Computed values

| compound | space group | method | remark | top optical phonon [cm⁻¹] |
|---|---|---|---|---|
| L12 Pt3Fe | Pm-3m | PBE | not the ground state; without LO-TO splitting | 182 |